DFT results

V₄W₃Cr (P4/mmm) was studied in r2SCAN, where its lattice parameter along the a axis equals 3.031 angstrom, its lattice parameter c equals 12.11 angstrom, its mass density equals 12.06 g/cc, its mean nearest-neighbour distance equals 2.611 angstrom and its closest atom–atom distance equals 2.565 angstrom.
Within r2SCAN, Ga on the B site in boron nitride (F4̄3m) (1 out of 27) is found to have a lattice parameter along the a axis of 3.651 angstrom, an average of the 4 shortest interatomic distances from the doping site of 1.786 angstrom and a change in average atomic volume of 3.172 %.